Simulation summary

the gas-phase dissociative electron attachment e⁻ + SiMe3(CH2Ph) → SiMe2(CH2Ph)⁻ + CH3 was studied in PBE0-D3(BJ)//ωB97X-D3(BJ) (remark: not checked against measurements), where its thermochemical threshold energy at 0 K equals 2.75 eV. Within CCSD(T)//ωB97X-D3(BJ), dissociative electron capture by gaseous SiOF to give SiO⁻ and atomic fluorine (remark: not checked against measurements) is found to have a thermochemical threshold energy at 0 K of 3.46 eV. Within B2GP-PLYP-D3(BJ)//ωB97X-D3(BJ), the electron-induced dipolar dissociation of gaseous GeF2(OH) into GeF2⁺ and OH⁻ (remark: not checked against measurements) is found to have a thermochemical threshold energy at 0 K of 11.70 eV. the gas-phase dissociative ionization e⁻ + GeMe3Et → GeMe3 + C2H5⁺ + 2 e⁻ was studied in B2GP-PLYP-D3(BJ)//ωB97X-D3(BJ) (remark: not checked against measurements), where its thermochemical threshold energy at 0 K equals 11.34 eV. the gas-phase ion-pair dissociation e⁻ + PH2F → PH2⁺ + F⁻ + e⁻ was studied in r2SCAN-D4//ωB97X-D3(BJ) (remark: not checked against measurements), where its thermochemical threshold energy at 0 K equals 11.48 eV. Within PBE0-D3(BJ)//ωB97X-D3(BJ), the loss of H⁻ from AlH2(AsH3) on gas-phase electron attachment to leave neutral AlH(AsH3) (remark: not checked against measurements) is found to have a thermochemical threshold energy at 0 K of 1.77 eV. the gas-phase dissociative electron attachment e⁻ + Hf(NEtMe)4 → Hf(NEtMe)3⁻ + NEtMe was studied in B2GP-PLYP-D3(BJ)//ωB97X-D3(BJ) (remark: not checked against measurements), where its thermochemical threshold energy at 0 K equals 4.07 eV. the gas-phase ion-pair dissociation e⁻ + GeH(OH)3 → Ge(OH)3⁺ + H⁻ + e⁻ was studied in PBE0-D3(BJ)//ωB97X-D3(BJ) (remark: not checked against measurements), where its thermochemical threshold energy at 0 K equals 10.49 eV.